Relaxed structures from a DFT study of In on Si's site next to interstitial Cr in Si (Fd-3m)

They can include metastable forms and reference structures, such as a clean host or a free molecule. Learned potentials proposed many of the starting structures, and made any amorphous part.

A periodic cell (CrInSi255, net moment 5 μB), relaxed in DD-r2SCAN (8.5% exact exchange):
257
Lattice="-10.8755 10.8755 10.8755 10.8755 -10.8755 10.8755 10.8755 10.8755 -10.8755" pbc="T T T"
Si 9.514 9.516 -9.515
Si 10.873 8.155 -8.156
Si 8.155 10.874 -8.156
Si 9.515 6.802 -6.79
Si 6.795 9.517 -6.796
Si 12.231 9.513 -6.796
Si 9.513 12.223 -6.785
Si 5.437 5.437 -5.436
Si 10.874 5.437 -5.438
Si 8.154 8.159 -5.435
Si 13.591 8.155 -5.439
Si 5.437 10.876 -5.438
Si 10.874 10.869 -5.431
Si 8.155 13.594 -5.436
Si 9.515 4.078 -4.079
Si 6.795 6.797 -4.078
Si 12.234 6.796 -4.078
Si 4.079 9.515 -4.077
Si 9.514 9.515 -4.077
Si 6.795 12.234 -4.079
Si 4.094 14.968 -4.079
Si 10.875 2.719 -2.72
Si 16.316 2.72 -2.721
Si 2.766 5.39 -2.714
Si 8.156 5.439 -2.721
Si 13.596 5.438 -2.721
Si 5.438 8.155 -2.717
Si 10.876 8.161 -2.723
Si 8.154 10.873 -2.721
Si 5.436 13.591 -2.721
Si 1.364 4.069 -1.353
Si 6.8 4.077 -1.362
Si 12.236 4.081 -1.364
Si 4.086 6.792 -1.354
Si 9.514 6.808 -1.37
Si 6.795 9.516 -1.359
Si 4.073 12.23 -1.364
Si 9.515 12.228 -1.364
Si 6.797 14.946 -1.365
Si 4.075 17.671 -1.364
Si 1.421 9.506 -1.296
Si 10.876 0.002 -0.002
Si 21.747 -0.001 -0.001
Si 2.721 2.711 0.003
Si 8.159 2.72 -0.005
Si 13.605 2.724 -0.011
Si 0.003 5.389 0.049
Si 5.444 5.435 0.003
Si 10.879 5.458 -0.02
Si 2.766 8.152 0.049
Si 8.156 8.159 -0.001
Si 5.437 10.875 0.001
Si 2.715 13.59 -0.003
Si 8.156 13.584 -0.009
Si 5.432 16.302 -0.011
Si 2.697 19.027 -0.02
Si 12.254 1.356 1.342
Si 9.511 4.112 1.326
Si 1.356 1.355 1.362
Si 6.79 1.366 1.353
Si 17.674 1.359 1.357
Si -1.361 4.047 1.392
Si 4.076 4.079 1.359
Si 14.959 4.081 1.357
Si 1.364 6.792 1.369
Si 6.8 6.8 1.362
Si 12.236 6.802 1.357
Si -1.36 9.515 1.362
Si 4.109 9.516 1.391
Si 9.515 9.517 1.36
Si 1.354 12.23 1.355
Si 6.796 12.233 1.358
Si 4.074 14.948 1.357
Si -1.361 14.968 1.376
Si 1.353 17.671 1.357
Si 10.922 2.793 2.646
Si 10.874 -2.719 2.725
Si 16.311 -2.717 2.723
Si 2.712 -0.004 2.718
Si 8.154 0.002 2.694
Si 13.618 -0.003 2.701
Si -0.001 2.698 2.74
Si 5.434 2.721 2.717
Si 16.317 2.72 2.718
Si -2.719 5.437 2.719
Si 2.721 5.435 2.727
Si 8.159 5.444 2.718
Si 13.605 5.449 2.714
Si 0.001 8.155 2.721
Si 5.457 8.156 2.74
Si 10.875 8.158 2.719
Si -2.72 10.876 2.719
Si 2.718 10.875 2.719
Si 8.156 10.876 2.72
Si -0.004 13.59 2.718
Si 5.435 13.59 2.718
Si -2.72 16.322 2.73
Si 2.706 16.302 2.714
Si 6.699 -1.427 3.982
Si 9.583 1.457 3.981
Si 14.948 -4.074 4.084
Si 12.252 -1.344 4.054
Si 4.07 1.366 4.072
Si 14.958 1.362 4.076
Si -4.077 4.081 4.079
Si 1.356 4.077 4.083
Si 6.79 4.085 4.072
Si 12.254 4.096 4.082
Si -1.361 6.797 4.078
Si 4.079 6.8 4.083
Si 9.517 6.8 4.079
Si -4.078 9.517 4.078
Si 1.358 9.516 4.078
Si 6.808 9.518 4.091
Si 12.228 9.516 4.086
Si -1.362 12.234 4.078
Si 4.075 12.233 4.079
Si 1.352 14.946 4.079
Si 6.793 14.949 4.076
Si -4.079 14.956 4.081
Si 4.06 17.652 4.082
Si 10.869 -5.432 5.444
Si 8.068 -2.784 5.35
Si 13.588 -2.714 5.444
Si 5.411 0.002 5.436
Cr 8.133 0.023 5.415
Si 10.94 0.088 5.35
Si 2.712 2.72 5.442
Si 8.153 2.744 5.436
Si 13.618 2.738 5.441
Si -5.428 5.447 5.438
Si -0.004 5.439 5.439
Si 5.435 5.443 5.442
Si 10.876 5.44 5.436
Si -2.717 8.159 5.437
Si 2.717 8.159 5.439
Si 8.161 8.157 5.444
Si -5.438 10.874 5.438
Si -0.004 10.873 5.437
Si 5.437 10.876 5.439
Si 10.872 10.876 5.441
Si -2.719 13.594 5.438
Si 2.708 13.583 5.438
Si 5.418 16.288 5.442
Si 9.516 -6.799 6.799
Si 6.772 -4.096 6.782
Si 12.296 -4.141 6.808
Si 4.074 -1.366 6.804
Si 1.356 1.359 6.8
Si 12.252 1.384 6.782
Si -1.361 4.078 6.798
Si 4.044 4.112 6.794
Si 9.521 4.081 6.804
Si -4.073 6.802 6.798
Si 1.347 6.808 6.796
Si 6.797 6.8 6.8
Si 12.235 6.797 6.797
Si -6.798 9.516 6.797
Si -1.359 9.515 6.797
Si 4.078 9.517 6.798
Si 9.516 9.517 6.799
Si -4.068 12.223 6.796
Si 1.353 12.228 6.798
Si 6.797 12.235 6.797
Si -6.767 14.922 6.797
Si 4.063 14.937 6.797
In 9.658 -1.502 6.941
Si 6.699 1.457 6.865
Si 10.876 -8.158 8.159
Si 8.161 -5.432 8.152
Si 5.442 -2.719 8.157
Si 2.715 0.002 8.159
Si 13.588 -0.005 8.152
Si 8.068 0.088 8.223
Si -0.003 2.719 8.158
Si 10.874 2.713 8.157
Si 5.363 2.792 8.205
Si -2.72 5.437 8.157
Si 8.154 5.44 8.159
Si 13.593 5.435 8.155
Si 2.697 5.458 8.162
Si -5.439 8.156 8.155
Si -0.006 8.161 8.159
Si 5.436 8.158 8.158
Si 10.87 8.155 8.152
Si -2.714 10.87 8.157
Si 2.719 10.876 8.157
Si 8.158 10.876 8.155
Si -5.419 13.574 8.158
Si 11.069 -2.914 8.352
Si 9.515 -9.516 9.516
Si 6.801 -6.793 9.512
Si 4.08 -4.076 9.514
Si 1.358 -1.359 9.518
Si 6.772 -1.344 9.534
Si 4.06 1.356 9.537
Si 9.5 1.384 9.534
Si 1.353 4.081 9.519
Si 6.8 4.095 9.537
Si 12.232 4.076 9.514
Si -1.361 6.796 9.516
Si 4.075 6.802 9.518
Si 9.515 6.797 9.518
Si -4.079 9.514 9.514
Si 1.36 9.516 9.516
Si 6.803 9.516 9.511
Si 12.223 9.517 9.505
Si -6.797 12.231 9.514
Si -1.358 12.234 9.514
Si 4.085 12.234 9.51
Si 9.526 -4.141 9.579
Si 8.156 -8.157 10.876
Si 5.442 -5.434 10.873
Si 2.72 -2.716 10.875
Si 8.161 -2.714 10.87
Si -0.001 0 10.877
Si 5.418 -0.004 10.901
Si 10.869 -0.006 10.87
Si 2.706 2.724 10.888
Si 8.159 2.737 10.901
Si -0.004 5.438 10.878
Si 5.432 5.449 10.887
Si 10.872 5.435 10.876
Si -2.722 8.155 10.873
Si 2.717 8.159 10.878
Si 8.155 8.157 10.877
Si -5.44 10.872 10.87
Si 5.447 10.875 10.866
Si 6.801 -4.074 12.231
Si 1.352 1.359 12.243
Si 6.793 1.362 12.24
Si -1.362 4.062 12.221
Si 4.074 4.081 12.242
Si -4.076 6.777 12.218
Si 1.356 6.799 12.238
Si 6.797 6.803 12.243
Si -6.832 9.519 12.202
Si -1.354 9.51 12.232
Si 4.094 9.517 12.221
Si 4.063 -1.359 12.252
Si -5.512 8.109 13.521
Si 5.44 -2.717 13.594
Si 2.708 0 13.606
Si -0.004 2.72 13.599
Si 5.435 2.72 13.599
Si -2.717 5.413 13.577
Si 2.715 5.441 13.6
Si -1.376 6.779 14.93
Si 4.085 -4.072 14.955
Si -1.362 1.36 14.956
Si 4.075 1.359 14.956
Si 1.354 4.083 14.959
Si 2.719 -2.719 16.313
Si -2.72 2.719 16.313
Si 2.718 2.719 16.315
Si 1.358 1.36 17.673
Si 2.717 -0.001 19.03

A periodic cell (CrInSi255, charge +1, net moment 4 μB), relaxed in r2SCAN:
257
Lattice="-10.8885 10.8885 10.8885 10.8885 -10.8885 10.8885 10.8885 10.8885 -10.8885" pbc="T T T"
Si 8.166 10.887 -8.167
Si 6.807 9.526 -6.805
Si 12.238 9.524 -6.805
Si 9.523 12.237 -6.792
Si 8.166 8.164 -5.444
Si 13.596 8.162 -5.447
Si 5.45 10.888 -5.444
Si 10.883 10.881 -5.437
Si 6.807 6.801 -4.082
Si 12.242 6.8 -4.082
Si 4.094 9.525 -4.081
Si 9.524 9.524 -4.08
Si 6.807 12.249 -4.082
Si 4.106 14.989 -4.083
Si 16.335 2.723 -2.724
Si 2.777 5.392 -2.713
Si 8.168 5.441 -2.722
Si 13.606 5.442 -2.724
Si 5.451 8.162 -2.718
Si 10.886 8.169 -2.724
Si 2.728 10.881 -2.725
Si 8.166 10.888 -2.72
Si 5.447 13.608 -2.723
Si 2.725 16.33 -2.726
Si 1.368 4.071 -1.355
Si 6.808 4.078 -1.361
Si 12.248 4.082 -1.364
Si 4.098 6.798 -1.354
Si 9.525 6.812 -1.368
Si 14.961 6.799 -1.354
Si 6.807 9.527 -1.357
Si 12.242 9.527 -1.356
Si 4.085 12.246 -1.362
Si 9.526 12.249 -1.358
Si 1.365 14.97 -1.361
Si 4.081 17.693 -1.366
Si 1.436 9.518 -1.293
Si 10.888 0.003 0.001
Si 2.724 2.711 0.003
Si 8.17 2.719 -0.002
Si 13.619 2.726 -0.009
Si 5.454 5.439 0.006
Si 10.893 5.461 -0.017
Si 8.168 8.166 0.003
Si 5.449 10.889 0.003
Si 2.722 13.605 -0.002
Si 5.438 16.322 -0.009
Si 2.697 19.049 -0.025
Si 0.009 5.389 0.056
Si 2.777 8.157 0.053
Si 12.269 1.354 1.348
Si 9.522 4.112 1.333
Si 1.352 1.358 1.36
Si 6.791 1.369 1.361
Si 17.697 1.361 1.357
Si -1.364 4.05 1.395
Si 4.077 4.086 1.359
Si 14.976 4.083 1.362
Si 1.368 6.8 1.373
Si 6.808 6.805 1.366
Si 12.248 6.808 1.362
Si -1.361 9.525 1.364
Si 4.118 9.53 1.394
Si 9.526 9.528 1.365
Si 1.357 12.245 1.353
Si 6.808 12.251 1.363
Si -1.359 14.972 1.362
Si 4.082 14.967 1.361
Si 1.355 17.692 1.358
Si 10.901 -2.717 2.729
Si 16.335 -2.722 2.725
Si 2.704 -0.005 2.718
Si 8.164 0.005 2.707
Si 13.648 0 2.7
Si -0.003 2.7 2.744
Si 5.43 2.724 2.721
Si 16.342 2.725 2.72
Si 10.932 2.788 2.657
Si -2.721 5.446 2.722
Si 2.724 5.441 2.733
Si 8.17 5.446 2.725
Si 13.619 5.453 2.718
Si 0.003 8.165 2.725
Si 5.465 8.166 2.744
Si 10.888 8.167 2.724
Si -2.721 10.888 2.722
Si 2.722 10.888 2.721
Si 8.168 10.89 2.726
Si -0.001 13.605 2.718
Si 5.444 13.61 2.723
Si -2.722 16.331 2.722
Si 2.713 16.324 2.716
Si -0.006 19.051 2.719
Si 6.678 -1.405 3.985
Si 9.584 1.442 4.004
Si 9.525 -4.07 4.081
Si 14.973 -4.082 4.087
Si 12.289 -1.348 4.054
Si 4.056 1.372 4.073
Si 14.986 1.364 4.08
Si -4.08 4.087 4.083
Si 1.352 4.084 4.086
Si 6.791 4.085 4.075
Si 12.269 4.096 4.091
Si -1.363 6.808 4.083
Si 4.085 6.809 4.086
Si 9.528 6.807 4.086
Si -4.084 9.529 4.082
Si 1.362 9.529 4.082
Si 6.816 9.531 4.097
Si 12.247 9.527 4.086
Si -1.36 12.248 4.082
Si 4.081 12.25 4.083
Si -4.081 14.97 4.082
Si 1.356 14.966 4.083
Si -1.363 17.691 4.084
Si 4.067 17.681 4.089
Si 8.036 -2.752 5.352
Si 5.386 0 5.444
Si 10.984 0.096 5.35
Si -2.723 2.723 5.446
Si 2.704 2.727 5.45
Si 8.164 2.739 5.44
Si 13.648 2.745 5.444
Si -0.006 5.448 5.446
Si 10.888 5.444 5.442
Si -5.43 5.457 5.444
Si 5.443 5.452 5.449
Si -2.719 8.172 5.443
Si 2.721 8.17 5.446
Si 0.001 10.888 5.443
Si 5.443 10.89 5.446
Si -2.721 13.607 5.443
Si 2.716 13.605 5.444
Si -5.44 16.33 5.444
Si -0.004 16.328 5.443
Si 5.433 16.318 5.446
Si 10.884 -5.436 5.458
Si 13.616 -2.719 5.453
Cr 8.146 -0.04 5.486
Si 8.172 8.168 5.45
Si 9.528 -6.808 6.808
Si 12.324 -4.151 6.815
Si 6.779 -4.089 6.81
Si 4.059 -1.373 6.818
Si 1.35 1.361 6.809
Si 12.289 1.392 6.793
Si 6.677 1.461 6.849
Si -1.364 4.086 6.807
Si 4.039 4.125 6.795
Si 9.536 4.08 6.815
Si -4.075 6.814 6.806
Si 1.347 6.819 6.803
Si 6.806 6.809 6.807
Si 12.25 6.803 6.806
Si -6.806 9.526 6.804
Si -1.359 9.53 6.804
Si 4.082 9.529 6.807
Si 9.53 9.529 6.803
Si -4.072 12.236 6.802
Si 1.358 12.246 6.806
Si 6.805 12.25 6.804
Si -6.771 14.939 6.803
Si -1.362 14.968 6.805
Si 4.073 14.963 6.806
In 9.75 -1.506 6.947
Si 10.891 -8.169 8.168
Si 8.173 -5.441 8.165
Si 5.425 -2.728 8.172
Si 2.708 0.004 8.171
Si 8.036 0.094 8.194
Si -0.006 2.725 8.17
Si 10.901 2.717 8.161
Si 5.359 2.812 8.211
Si -2.723 5.447 8.168
Si 8.165 5.447 8.166
Si 2.696 5.47 8.173
Si -5.445 8.166 8.164
Si -0.006 8.174 8.168
Si 5.444 8.169 8.167
Si 10.883 8.165 8.159
Si -2.717 10.883 8.165
Si 2.721 10.889 8.168
Si 8.169 10.89 8.161
Si -5.423 13.589 8.167
Si -0.001 13.609 8.166
Si 11.1 -2.944 8.389
Si 9.526 -9.527 9.525
Si 6.805 -6.801 9.524
Si 6.78 -1.365 9.531
Si 4.067 1.355 9.541
Si 9.526 1.363 9.514
Si -4.081 4.079 9.525
Si 1.355 4.086 9.53
Si 6.811 4.1 9.543
Si -1.359 6.806 9.529
Si 4.081 6.81 9.528
Si 9.529 6.805 9.527
Si -4.082 9.526 9.524
Si 1.361 9.527 9.53
Si 6.813 9.527 9.519
Si 12.236 9.53 9.514
Si -6.803 12.247 9.524
Si -1.361 12.247 9.526
Si 4.089 12.249 9.523
Si 9.535 -4.159 9.603
Si 8.168 -8.166 10.887
Si 5.445 -5.444 10.888
Si 2.718 -2.72 10.891
Si 8.174 -2.72 10.885
Si -0.004 0.002 10.893
Si 5.433 -0.001 10.902
Si 10.884 -0.014 10.88
Si -2.722 2.722 10.89
Si 2.713 2.728 10.898
Si 8.168 2.721 10.892
Si -0.001 5.448 10.893
Si 10.888 5.44 10.885
Si 5.438 5.454 10.899
Si -2.723 8.167 10.887
Si 2.724 8.17 10.891
Si 8.166 8.165 10.886
Si -5.445 10.884 10.882
Si 5.458 10.889 10.877
Si 10.882 10.886 10.885
Si 6.806 -4.08 12.245
Si 6.806 1.359 12.25
Si -1.359 4.082 12.249
Si -4.078 6.789 12.233
Si -6.849 9.537 12.209
Si 4.106 9.527 12.232
Si 9.525 9.526 12.248
Si 4.073 -1.362 12.258
Si 1.356 1.361 12.256
Si 4.082 4.084 12.255
Si 1.365 6.806 12.251
Si 6.808 6.808 12.254
Si -1.353 9.518 12.254
Si -5.529 8.122 13.522
Si 5.446 -2.72 13.609
Si 2.717 0.001 13.616
Si -0.001 2.726 13.616
Si 5.445 2.721 13.611
Si -2.72 5.44 13.611
Si 2.722 5.447 13.616
Si 4.089 -4.079 14.973
Si -1.36 1.362 14.973
Si 4.081 1.361 14.971
Si -4.083 4.083 14.974
Si 1.357 4.091 14.977
Si 2.722 -2.723 16.332
Si 0.001 0.001 16.333
Si 5.443 -0.001 16.332
Si -2.721 2.722 16.334
Si 2.723 2.724 16.333
Si 1.363 1.362 17.692
Si 2.722 -0.001 19.052

A periodic cell (CrInSi255, net moment 5 μB), relaxed in r2SCAN:
257
Lattice="-10.8885 10.8885 10.8885 10.8885 -10.8885 10.8885 10.8885 10.8885 -10.8885" pbc="T T T"
Si 9.526 9.527 -9.527
Si 10.886 8.165 -8.166
Si 8.165 10.887 -8.166
Si 9.527 6.81 -6.799
Si 6.804 9.528 -6.804
Si 12.247 9.525 -6.804
Si 9.525 12.237 -6.793
Si 5.444 5.444 -5.443
Si 10.888 5.444 -5.444
Si 8.165 8.169 -5.441
Si 13.608 8.165 -5.446
Si 5.444 10.889 -5.444
Si 10.888 10.882 -5.438
Si 9.527 4.083 -4.084
Si 6.804 6.805 -4.083
Si 12.249 6.804 -4.083
Si 4.085 9.526 -4.082
Si 9.526 9.526 -4.082
Si 6.804 12.248 -4.084
Si 4.099 14.985 -4.084
Si 10.889 2.722 -2.724
Si 16.336 2.723 -2.724
Si 2.77 5.396 -2.717
Si 8.167 5.445 -2.724
Si 13.613 5.445 -2.724
Si 5.445 8.165 -2.72
Si 10.89 8.171 -2.727
Si 8.165 10.886 -2.724
Si 5.443 13.607 -2.724
Si 1.366 4.073 -1.355
Si 6.809 4.081 -1.363
Si 12.251 4.086 -1.366
Si 4.092 6.8 -1.355
Si 9.526 6.816 -1.372
Si 6.804 9.528 -1.361
Si 4.078 12.245 -1.365
Si 9.527 12.243 -1.366
Si 6.805 14.964 -1.367
Si 4.08 17.692 -1.366
Si 1.424 9.517 -1.298
Si 10.889 0.002 -0.002
Si 21.774 -0.001 -0.001
Si 2.725 2.714 0.003
Si 8.169 2.723 -0.005
Si 13.621 2.727 -0.011
Si 0.004 5.396 0.049
Si 5.452 5.441 0.003
Si 10.893 5.465 -0.02
Si 2.77 8.162 0.049
Si 8.167 8.169 -0.001
Si 5.444 10.888 0
Si 2.718 13.606 -0.003
Si 8.166 13.6 -0.009
Si 5.439 16.321 -0.011
Si 2.701 19.05 -0.02
Si 12.269 1.358 1.344
Si 9.523 4.116 1.328
Si 1.358 1.357 1.363
Si 6.799 1.367 1.356
Si 17.695 1.361 1.359
Si -1.362 4.052 1.393
Si 4.081 4.084 1.36
Si 14.977 4.086 1.359
Si 1.366 6.8 1.371
Si 6.809 6.808 1.363
Si 12.251 6.81 1.359
Si -1.361 9.526 1.363
Si 4.114 9.528 1.393
Si 9.527 9.528 1.362
Si 1.356 12.245 1.356
Si 6.805 12.248 1.359
Si -1.362 14.985 1.377
Si 4.08 14.965 1.359
Si 1.355 17.692 1.359
Si 10.935 2.795 2.65
Si 10.888 -2.722 2.728
Si 16.331 -2.72 2.726
Si 2.716 -0.004 2.722
Si 8.163 0.003 2.701
Si 13.634 -0.003 2.705
Si 0 2.702 2.743
Si 5.441 2.724 2.72
Si 16.336 2.723 2.721
Si -2.722 5.444 2.722
Si 2.725 5.441 2.73
Si 8.169 5.449 2.722
Si 13.621 5.455 2.717
Si 0.001 8.165 2.724
Si 5.464 8.166 2.743
Si 10.889 8.168 2.722
Si -2.723 10.889 2.722
Si 2.722 10.888 2.722
Si 8.167 10.889 2.723
Si -0.003 13.607 2.721
Si 5.442 13.606 2.721
Si -2.722 16.342 2.733
Si 2.71 16.321 2.717
Si 6.708 -1.427 3.987
Si 9.593 1.458 3.987
Si 14.966 -4.079 4.088
Si 12.265 -1.345 4.06
Si 4.077 1.367 4.077
Si 14.976 1.363 4.081
Si -4.082 4.085 4.083
Si 1.358 4.081 4.087
Si 6.799 4.088 4.077
Si 12.269 4.1 4.087
Si -1.362 6.805 4.083
Si 4.085 6.808 4.087
Si 9.529 6.808 4.084
Si -4.082 9.528 4.083
Si 1.361 9.528 4.083
Si 6.817 9.529 4.095
Si 12.244 9.527 4.09
Si -1.363 12.248 4.083
Si 4.08 12.248 4.083
Si -4.084 14.974 4.085
Si 1.355 14.964 4.084
Si 6.802 14.967 4.081
Si 4.066 17.674 4.087
Si 10.882 -5.438 5.45
Si 8.077 -2.783 5.356
Si 13.604 -2.716 5.45
Si 5.422 0.003 5.442
Cr 8.141 0.025 5.42
Si 10.949 0.089 5.356
Si -2.723 2.722 5.446
Si 2.716 2.723 5.448
Si 8.163 2.744 5.442
Si 13.634 2.74 5.448
Si -0.003 5.445 5.446
Si 5.443 5.449 5.448
Si 10.889 5.446 5.443
Si -5.434 5.453 5.445
Si -2.72 8.169 5.444
Si 2.721 8.169 5.445
Si -5.444 10.887 5.444
Si -0.003 10.886 5.444
Si 5.444 10.889 5.446
Si -2.722 13.61 5.444
Si 2.713 13.6 5.445
Si 5.426 16.309 5.448
Si 8.172 8.167 5.45
Si 9.528 -6.807 6.807
Si 6.781 -4.099 6.79
Si 12.312 -4.146 6.816
Si 4.082 -1.366 6.811
Si 1.358 1.36 6.808
Si 12.265 1.385 6.79
Si -1.362 4.083 6.806
Si 4.049 4.116 6.802
Si 9.532 4.084 6.811
Si -4.077 6.81 6.806
Si 1.349 6.816 6.804
Si 6.805 6.808 6.808
Si 12.25 6.805 6.805
Si -6.806 9.527 6.805
Si -1.36 9.526 6.805
Si 4.083 9.528 6.806
Si 9.528 9.528 6.807
Si -4.072 12.237 6.804
Si 1.355 12.243 6.806
Si 6.806 12.25 6.805
Si -6.774 14.94 6.805
Si 4.069 14.956 6.805
In 9.67 -1.504 6.949
Si 6.708 1.458 6.871
Si 10.89 -8.168 8.168
Si 8.171 -5.438 8.161
Si 5.449 -2.722 8.166
Si 2.72 0.002 8.168
Si 13.604 -0.006 8.161
Si 8.077 0.089 8.228
Si -0.002 2.722 8.167
Si 10.888 2.717 8.166
Si 5.371 2.795 8.214
Si -2.723 5.444 8.167
Si 8.164 5.446 8.168
Si 13.61 5.442 8.164
Si 2.701 5.465 8.171
Si -5.445 8.165 8.165
Si -0.005 8.171 8.169
Si 5.443 8.168 8.167
Si 10.883 8.164 8.162
Si -2.717 10.882 8.166
Si 2.722 10.889 8.167
Si 8.168 10.889 8.164
Si -5.424 13.59 8.167
Si 11.083 -2.918 8.362
Si 9.527 -9.527 9.528
Si 6.81 -6.8 9.523
Si 4.085 -4.081 9.526
Si 1.361 -1.361 9.529
Si 6.781 -1.345 9.544
Si 4.066 1.358 9.548
Si 9.511 1.385 9.544
Si 1.355 4.086 9.53
Si 6.808 4.1 9.548
Si 12.247 4.081 9.526
Si -1.362 6.804 9.528
Si 4.08 6.81 9.53
Si 9.526 6.805 9.529
Si -4.083 9.525 9.525
Si 1.361 9.528 9.528
Si 6.811 9.527 9.522
Si 12.238 9.528 9.517
Si -6.804 12.246 9.525
Si -1.359 12.249 9.525
Si 4.09 12.249 9.522
Si 9.537 -4.146 9.591
Si 8.167 -8.166 10.889
Si 5.448 -5.441 10.885
Si 2.724 -2.72 10.888
Si 8.171 -2.716 10.883
Si 0 0 10.889
Si 5.426 -0.003 10.913
Si 10.882 -0.006 10.883
Si 2.71 2.727 10.9
Si 8.169 2.74 10.913
Si -0.003 5.445 10.891
Si 10.885 5.442 10.888
Si 5.439 5.455 10.9
Si -2.725 8.165 10.887
Si 2.721 8.169 10.891
Si 8.166 8.166 10.889
Si -5.446 10.885 10.883
Si 5.454 10.888 10.88
Si 6.81 -4.079 12.245
Si -1.362 4.067 12.236
Si -4.08 6.785 12.233
Si -6.839 9.531 12.217
Si -1.356 9.522 12.249
Si 4.099 9.528 12.236
Si 4.069 -1.36 12.266
Si 1.355 1.36 12.257
Si 6.802 1.363 12.254
Si 4.08 4.086 12.256
Si 1.358 6.807 12.252
Si 6.805 6.811 12.257
Si -5.517 8.119 13.538
Si 5.447 -2.72 13.61
Si 2.713 -0.001 13.621
Si -0.003 2.723 13.615
Si 5.442 2.723 13.615
Si -2.719 5.42 13.593
Si 2.718 5.447 13.616
Si -1.377 6.789 14.948
Si 4.09 -4.077 14.972
Si -1.363 1.362 14.973
Si 4.08 1.361 14.974
Si 1.356 4.088 14.977
Si 2.722 -2.722 16.333
Si -0.003 0.001 16.335
Si -2.723 2.722 16.333
Si 2.722 2.722 16.334
Si 1.361 1.362 17.694
Si 2.721 -0.001 19.052
